Simulation summary

Crystal, Space group, System, Method, Remark, Surface energy σ [J/m²]
Y6CSe5, C2/m, "(010) surface, film thickness 17.8 Å", DFT-PBEsol, -, 0.89
Zn2AgAu2Sr, P-3m1, "(10-10) surface, film thickness 3.9 Å", PET-MAD-S 1.6 (machine-learned potential), -, 1.01
CsPO2H2, Pnma, "(001) surface, film thickness 11.9 Å", DFT-HSE06, -, 0.08
Ni3V, P6_3/mmc, "(10-10) surface, film thickness 8.5 Å", DFT-r2SCAN, -, 2.56
CdS, P42/mnm, "(101) surface, 10.7 Å film", HISS, doubtful: it includes the strain energy of another functional's geometry, 0.46
Sc4ZrCu5, P4/mmm, "(101) surface, 12.6 Å film", DFT-HSE06, doubtful: it includes the strain energy of another functional's geometry, 1.68
ZrNi4P2, P42/mnm, "(001) surface, 8.9 Å film", DFT-r2SCAN, -, 2.13
RhTa2Zr2, I4/mmm, "(101) surface, film thickness 9.7 Å", DFT-HSE06, doubtful: it includes the strain energy of another functional's geometry, 2.27
In2Zr, I4_1/amd, "(001) surface, film thickness 13.6 Å", DFT-r2SCAN, -, 1.11
ScGeTaO6, P4_2nm, "(100) surface, film thickness 9.3 Å", GAM, doubtful: it includes the strain energy of another functional's geometry, 0.76
NaRbS, P4/nmm, "(100) surface, film thickness 7.0 Å", SCAN, doubtful: it includes the strain energy of another functional's geometry, 0.45
BaZnTiSe4, P4/nbm, "(100) surface, 16.3 Å film", HISS, doubtful: it includes the strain energy of another functional's geometry, 0.20
AlAuTi, I4mm, "(110) surface, film thickness 4.1 Å", DFT-PBEsol, -, 1.61
GaLiSi, F-43m, "(110) surface, film thickness 4.1 Å", HISS, doubtful: it includes the strain energy of another functional's geometry, 0.89
InAg2, Pnma, "(010) surface, film thickness 8.4 Å", DFT-r2SCAN, -, 0.82
CuMoZr2, P4/mmm, "(110) surface, film thickness 9.4 Å", DFT-PBEsol, -, 2.02
ordered YGa0.2Al0.8, P4/mmm, "(110) surface, film thickness 5.0 Å", DFT-HSE06, doubtful: it includes the strain energy of another functional's geometry, 1.11
B1 thorium(IV) carbide, -, "(001) surface, film thickness 13.2 Å", r2SCAN+SOC, -, 0.94
InRh2Np2, P4/mbm, "(100) surface, film thickness 3.7 Å", DFT-PBEsol, -, 1.60
Nb2Ti2ZrN5, I4mm, "(110) surface, film thickness 6.5 Å", r2SCAN+D3(BJ), -, 1.90
Sc4NiCu2Ga, R-3m, "(11-20) surface, 9.1 Å film", DFT-PBEsol, -, 1.38
Zn2Pd5Si, Pbam, "(100) surface, film thickness 10.7 Å", HSE12s, doubtful: it includes the strain energy of another functional's geometry, 1.30
SnAg, I4/m, "(101) surface, film thickness 8.9 Å", r2SCAN+D3(BJ), doubtful: it includes the strain energy of another functional's geometry, 0.74
Y6RuSb2, P-62m, "(10-10) surface, 14.1 Å film", WC, doubtful: it includes the strain energy of another functional's geometry, 1.02